hydroxyl-covered monoclinic HfO₂(1̄11) with OH densities of 2.3 nm⁻² (terminal) and 2.3 nm⁻² (bridging), C atom (in C13H17Hf; bonded to 3 H and Hf) of the adsorbed product of the step O-H* + Hf(MeCp)2Me(OMe) → O-Hf(MeCp)2Me* + MeOH, coverage 0.76 × 10¹⁴ cm⁻² by PBEsol ΔSCF on r2SCAN+rVV10 geometries (remark: not checked against measurements; the product may have lower forms) -> core-level C 1s binding-energy shift (relative to C bonded to 3 H and Hf in gaseous Hf(MeCp)2Me(OMe)) -0.18 eV
bare (110) face of RuAl, C atom (bonded to 3 C and Ru) of intact adsorbed Ru(EtCp)2, coverage 1.00 × 10¹⁴ cm⁻² by r2SCAN ΔSCF on r2SCAN+rVV10 geometries (remark: not checked against measurements; partly dissociated, with a bond stretched by over 18%; at best metastable, as a reacted form is lower) -> core-level C 1s binding-energy shift (relative to C bonded to 3 C and Ru in gaseous Ru(EtCp)2, after adding the adsorbate-free surface's work function) -0.56 eV, initial-state part of the C 1s shift (relative to C bonded to 3 C and Ru in gaseous Ru(EtCp)2, after adding the adsorbate-free surface's work function) 1.88 eV, final-state (screening) part of the C 1s shift (relative to C bonded to 3 C and Ru in gaseous Ru(EtCp)2, after adding the adsorbate-free surface's work function) -2.44 eV
bare Mo(110) surface, C atom (bonded to 2 H, O and C) of intact adsorbed BuOH, coverage 0.89 × 10¹⁴ cm⁻² by PBEsol ΔSCF on r2SCAN+rVV10 geometries (remark: not checked against measurements) -> core-level C 1s binding-energy shift (relative to C bonded to 2 H, O and C in gaseous BuOH, after adding the adsorbate-free surface's work function) -0.70 eV
bare (100) face of TiN, C atom (bonded to H, C and N; 4.3 Å above the adsorbate-free surface's top heavy atom) of intact adsorbed imidazole, coverage 0.86 × 10¹⁴ cm⁻² by r2SCAN ΔSCF on r2SCAN+rVV10 geometries (remark: not checked against measurements; the hole is probably overscreened in this small cell; a charge-transfer final state, so the main line may lie higher) -> core-level C 1s binding-energy shift (relative to C bonded to H, C and N in gaseous imidazole, 1.37 and 1.37 Å from its heavy neighbours, after adding the adsorbate-free surface's work function) -2.02 eV, final-state (screening) part of the C 1s shift (relative to C bonded to H, C and N in gaseous imidazole, 1.37 and 1.37 Å from its heavy neighbours, after adding the adsorbate-free surface's work function) -3.19 eV
α-cristobalite SiO₂(101) with 4.9 Q³ silanols/nm², C atom (in C4H10Al; bonded to 3 H and C; 1.5 Å above the adsorbate-free surface's top heavy atom) of the adsorbed product of the step O-H* + AlEt3 → O-AlEt2* + C2H6, coverage 0.61 × 10¹⁴ cm⁻² by HSE06 ΔSCF on r2SCAN+rVV10 geometries (remark: not checked against measurements; the product may have lower forms) -> C 1s core-level shift (CLS) referenced to the C atom with 3 H and one C as neighbors in an isolated triethylaluminum (TEA) molecule -0.88 eV
Ir(111), with a quarter layer of O in fcc hollows (2×2), C atom (bonded to 3 H and Al; one of 2 alike) of intact adsorbed AlMe2Cl, coverage 0.98 per nm² by RPBE ΔSCF on r2SCAN+rVV10 geometries (remark: not checked against measurements; at best metastable, as a reacted form is lower) -> C 1s binding energy shift relative to C bonded to 3 H and Al in gas-phase AlMe2Cl, with the work function of the adsorbate-free surface added -1.78 eV
SiO₂/4H-SiC stack with (0001) and (000-1) interfaces (model 3), C atom (bonded to 4 Si at 1.82 to 1.87 Å; 2.6 Å from the defect's centre; 1.5 Å into the 4H-SiC from the interface at the Si face (0001) of 4H-SiC) at a C dangling bond (backed by three Si, a C adatom on the hollow site) (charge 0; spin moment 1 μB; 0.4 Å into the amorphous SiO2 from the interface at the Si face (0001) of 4H-SiC) in a stack by PBEsol ΔSCF on HSE06 geometries (remark: atoms' shifts narrowly missed their lab check; one small model of the interface; the mean of any spin-split line) -> C 1s core-level shift relative to the same atom in the defect-free structure 0.05 eV
bare Ru(0001) surface, C atom (in C5H16NSi2; bonded to 3 H and Si; one of 5 alike) of reacted SiMe3(NHSiMe3) (split into C5H16NSi2 (on Ru) and CH3 (on Ru)), coverage 0.99 × 10¹⁴ cm⁻² by PBEsol ΔSCF on r2SCAN+rVV10 geometries (remark: not checked against measurements; other products may be lower) -> core-level C 1s binding-energy shift (relative to C bonded to 3 H and Si in gaseous SiMe3(NHSiMe3), after adding the adsorbate-free surface's work function) -0.46 eV
bare (100) face of MgO, C atom (bonded to 2 O, and to O of the surface) of intact adsorbed CO2, coverage 0.71 × 10¹⁴ cm⁻² by PBEsol ΔSCF on r2SCAN+rVV10 geometries (remark: not checked against measurements; less sure, as electrons probably drifted into a level that the hole pulls down) -> carbon 1s core-electron binding energy shift (ΔCEBE) from C bonded to 2 O in gaseous CO₂ -3.72 eV
bare Co(0001) surface, C atom (in C4H9S; bonded to 2 H and 2 C; one of 2 alike) of reacted BuSH (split into C4H9S (on Co) and H (on Co)), coverage 1.19 × 10¹⁴ cm⁻² by r2SCAN ΔSCF on r2SCAN+rVV10 geometries (remark: not checked against measurements; other products may be lower; the hole is probably overscreened in this small cell) -> core-level C 1s binding-energy shift (relative to C bonded to 2 H and 2 C in gaseous BuSH, 1.52 and 1.53 Å from its heavy neighbours, after adding the adsorbate-free surface's work function) -1.04 eV, final-state (screening) part of the C 1s shift (relative to C bonded to 2 H and 2 C in gaseous BuSH, 1.52 and 1.53 Å from its heavy neighbours, after adding the adsorbate-free surface's work function) -1.78 eV
bare NiSi(010), in the setting Pnma, whose b is the shortest axis, C atom (in C10H10Ru; bonded to 2 C and Ru, and to Si of the surface) of reacted RuCp2 (rearranged), coverage 0.89 per nm² by PBEsol ΔSCF on r2SCAN+rVV10 geometries (remark: not checked against measurements; the thin slab distorts; the surface is metastable, as it has a lower form; other products may be lower) -> vacuum-referenced C 1s binding-energy shift (work function of the adsorbate-free surface added) vs. C bonded to H, 2 C and Ru in gas-phase bis(cyclopentadienyl)ruthenium -0.83 eV
monoclinic ZrO₂(1̄11) hydroxylated to 4.5 bridged OH groups/nm², C atom (in C4H9S; bonded to 3 H and C) of reacted BuSH (split into C4H9S (on Zr) and H (on O)), coverage 0.75 × 10¹⁴ cm⁻² by PBEsol ΔSCF on r2SCAN+rVV10 geometries (remark: not checked against measurements; other products may be lower) -> core-level C 1s binding-energy shift (relative to C bonded to 3 H and C in gaseous BuSH) -1.52 eV
bare Rh(111) surface, C atom (bonded to 3 H and C) of intact adsorbed acetic acid, coverage 1.01 × 10¹⁴ cm⁻² by r2SCAN ΔSCF on r2SCAN+rVV10 geometries (remark: not checked against measurements; the hole is probably overscreened in this small cell; a charge-transfer final state, so the main line may lie higher) -> C 1s core-electron binding energy shift (ΔCEBE) from C attached to 3 H and another C in an isolated AcOH molecule, with the adsorbate-free slab's work function added -0.51 eV, final-state term of the C 1s CLS (ref. C bound to 3 H and C in AcOH gas, adsorbate-free surface WF added) -1.66 eV
β-Si₃N₄(0001) slab terminated by 6.0 NH₂ and 6.0 NH per square nanometer of surface, C atom (in C7H13N2Zr; bonded to H, 2 C and Zr; one of 5 alike) of the adsorbed product of the step N-Zr(C5H5)(NMe2)2* + NH3 → N-Zr(C5H5)(NH2)(NMe2)* + HNMe2 (earlier: ZrCp(NMe2)3 binds at N-H and loses NMe2 as HNMe2), coverage 0.67 × 10¹⁴ cm⁻² by HSE06 ΔSCF on r2SCAN+rVV10 geometries (remark: not checked against measurements; the product may have lower forms) -> core-level C 1s binding-energy shift (relative to C bonded to H, 2 C and Zr in gaseous ZrCp(NMe2)3) -0.94 eV
bare C54-TiSi2(001), C atom (bonded to H and 2 C; one of 4 alike) of intact adsorbed CoCp2, coverage 0.64 per nm² by RPBE ΔSCF on r2SCAN+rVV10 geometries (remark: not checked against measurements; the thin slab distorts; the surface is metastable, as it has a lower form; partly dissociated, with a bond stretched by over 18%; a charge-transfer final state, so the main line may lie higher) -> C 1s BE shift from C with 4 bonded H neighbors in CH₄ vapor (WF of the adsorbate-free surface added) -3.47 eV
silicon (100) surface in the 2×1 reconstruction with one chlorine atom bonded to each dimer atom, C atom (in C4H12HfO4; bonded to 3 H and O; one of 4 alike) of reacted Hf(OMe)4 (turned into C4H12Cl2HfO4 (with Cl2 from the slab, on Si)), coverage 0.85 × 10¹⁴ cm⁻² by HSE06 ΔSCF on r2SCAN+rVV10 geometries (remark: not checked against measurements; other products may be lower) -> C 1s core-level shift vs. C bonded to 3 H and O in gaseous hafnium tetramethoxide -0.25 eV
TiO₂(001) (anatase, hydroxylated, terminal OH at 4.7 nm⁻²), C atom (in C3H9Si; bonded to 3 H and Si; one of 3 alike) of the adsorbed product of the step O-H* + SiMe3(NMe2) → O-SiMe3* + HNMe2, coverage 0.78 × 10¹⁴ cm⁻² by r2SCAN ΔSCF on r2SCAN+rVV10 geometries (remark: not checked against measurements; the real surface's full reconstruction is left out; the product may have lower forms) -> C 1s core-level shift relative to C bonded to 3 H and one Si in gas-phase SiMe3(NMe2) -0.52 eV, initial-state contribution to ΔEB(C 1s), referenced to the C site with one Si and 3 H neighbors in (CH3)3SiN(CH3)2(g) 0.46 eV, electronic relaxation component of the C 1s core-electron binding energy (CEBE) shift from C coordinated by 3 H and one Si in gas-phase N,N-dimethyltrimethylsilylamine -0.98 eV
bare W(110), C atom (bonded to 2 H, C and S) of intact adsorbed EtSH, coverage 0.88 per nm² by RPBE ΔSCF on r2SCAN+rVV10 geometries (remark: not checked against measurements; at best metastable, as a reacted form is lower) -> core-level C 1s binding-energy shift (relative to C bonded to 2 H, C and S in gaseous EtSH, after adding the adsorbate-free surface's work function) -1.72 eV
BN in F4̄3m, No. 216, B-site C, charge -1, atom: C with 3 N at 1.48 to 1.49 Å and 1 B at 1.61 Å, part of the defect by r2SCAN ΔSCF (remark: such values missed their lab check) -> C 1s core-level shift with respect to C_N in the -1 charge state 5.37 eV, C 1s BE shift due to initial-state effects, relative to the C-on-N defect at q = -1 5.75 eV, final-state relaxation contribution to the C 1s BE shift (reference: C on the N sublattice at charge -1) -0.38 eV
(111)-oriented CoSi₂ with a bare surface ending in the atomic planes Si, Co, Si, C atom (in C4H10Ga; bonded to 2 H, C and Ga; one of 2 alike) of reacted GaEt3 (split into C4H10Ga (on Co and Si) and C2H5 (on Si)), coverage 0.91 × 10¹⁴ cm⁻² by RPBE ΔSCF on r2SCAN+rVV10 geometries (remark: not checked against measurements; other products may be lower) -> core-level C 1s binding-energy shift (relative to C bonded to 2 H, C and Ga in gaseous GaEt3, after adding the adsorbate-free surface's work function) -1.39 eV
hydroxylated α-Al₂O₃(0001) (15.3 bridging OH/nm²), C atom (in C8H10O2Ru; bonded to 3 H and C; one of 2 alike) of the adsorbed product of the step Ru(dmbd)(CO)3 → Ru(dmbd)(CO)2* + CO (dmbd = 2,3-dimethylbutadiene), coverage 0.73 × 10¹⁴ cm⁻² by HSE06 ΔSCF on r2SCAN+rVV10 geometries (remark: not checked against measurements; the product may have lower forms) -> core-level C 1s binding-energy shift (relative to C bonded to 3 H and C in gaseous Ru(dmbd)(CO)3) -1.05 eV
pristine surface of amorphous InGaZnO₄, C atom (bonded to 3 H and C; 0.7 Å above the adsorbate-free surface's top heavy atom) of intact adsorbed AlEt3, coverage 0.86 × 10¹⁴ cm⁻² by PBEsol ΔSCF on r2SCAN+rVV10 geometries (remark: not checked against measurements; one small patch, and a learned potential made the glass; at best metastable, as a reacted form is lower) -> C 1s core-level shift (CLS) referenced to the C atom with 3 H and one C as neighbors in an isolated triethylaluminum (TEA) molecule 0.50 eV
AlN (101̄0) face with all top aluminum sites singly occupied by NH₂ and all top nitrogen sites singly occupied by hydrogen, C atom (in C2H5Al; bonded to 3 H and C) of the adsorbed product of the step N-H* + N-AlEt2* → (N)2AlEt* + C2H6 (earlier: AlEt3 monomer binds at N-H and loses Et as C2H6), coverage 1.08 × 10¹⁴ cm⁻² by r2SCAN ΔSCF on r2SCAN+rVV10 geometries (remark: not checked against measurements; the product may have lower forms) -> C 1s core-level shift (CLS) referenced to the C atom with 3 H and one C as neighbors in an isolated triethylaluminum (TEA) molecule -1.25 eV, initial-state part of the C 1s shift (relative to C bonded to 3 H and C in gaseous AlEt3) -0.18 eV, final-state (screening) part of the C 1s shift (relative to C bonded to 3 H and C in gaseous AlEt3) -1.07 eV
monoclinic Ga₂O₃, O-site C, charge -2, on the O site with 4 Ga at 1.87 to 2.07 Å, atom: C with 4 Ga at 1.86 to 1.95 Å, part of the defect by HSE06 ΔSCF on r2SCAN geometries (remark: such values missed their lab check) -> C 1s core-level binding energy shift relative to interstitial C in charge state +4 -12.59 eV